First-principles data

[vdW-DF2] tricarbonyl(2,3-dimethylbutadiene)ruthenium adsorbed on Mo(110), with half a layer of O in threefold hollows (2×1), coverage 0.89 per nm², intact (remark: at best metastable, as a reacted form is lower in r2SCAN+rVV10): shortest bond from adsorbate C to surface Mo = 2.36 Å